We ran r2SCAN+U on tetragonal TbCrO4 (No. 98) and found that its N_V (300 K) is 6.7e+20 per cm³, its energy offset ΔE to the next same-spin valence band is 0.00 eV and its absolute VBM↑–VBM↓ separation is 2.11 eV.

We ran r2SCAN+rVV10 on the 119Sn Mössbauer spectrum of BaZn2SnCl8 (P-3) and found that its δ(Sn) relative to CaSnO3 or SnO2 is 4.39 mm/s, its QS(Sn) is 0.41 mm/s, its principal component of the electric field gradient at the tin site is -4.98 ×10²¹ V/m² and its η of the EFG at Sn is 0.00.

We ran r2SCAN meta-GGA on Ti3Ni5 (Ibam) and found that its Re(ε) at 633 nm is 11 and its imaginary permittivity ε″ at 633 nm is 27.

When cubic Ca4Rh7Bi6 (No. 229) is calculated with r2SCAN meta-GGA, the spectral position of the reflectivity minimum is 550 nm and the R_min at the reflectivity dip is 52 %.

We ran r2SCAN+rVV10 on triclinic Tl3NbS4 (No. 2) and found that its closest Nb–S contact distance is 2.27 angstrom and its closest Tl–S contact distance is 3.04 angstrom.

We ran r2SCAN+U on monoclinic Sr5Fe4WO15 (No. 12) and found that its total spin magnetic moment with spin-orbit coupling is 7.99 μB per formula unit.

We ran HSE06 hybrid DFT on RbCuGaF6 (C2) and found that its largest absolute integrated magnetization in any Cu atomic sphere is 0.83 Bohr magnetons.

We ran r2SCAN meta-GGA on tetragonal Sc5Rh4Ag (No. 123) and found that its B_0 is 130 GPa.

We ran r2SCAN+U shifted to the HSE06 gap on monoclinic CoCr(PO4)2 (No. 11) and found that its n_∞ is 1.97, its ε_∞ is 3.87, its n(589 nm) is 2.15, its long-wavelength birefringence is 0.283, its Δn(589 nm) is 0.465 and its direct absorption onset at α = 1 μm⁻¹ is 2.42 eV.

When orthorhombic LiSr2BiS4 (No. 74) is calculated with r2SCAN meta-GGA, the electron effective mass along the a axis is 0.20 m_0, the electron effective mass m_e* along the b direction is 0.57 m_0 and the m_e* along c is 1.8 m_0.

When monoclinic SnNbF7 (No. 11) is calculated with r2SCAN+rVV10, the m_dh* is 9.0 m_0, the N_V (300 K) is 6.8e+20 per cm³ and the energy separation between the two highest valence bands is 0.02 eV.

When orthorhombic Ti2VPt (No. 40) is calculated with r2SCAN meta-GGA, the crystal density is 9.35 g cm⁻³.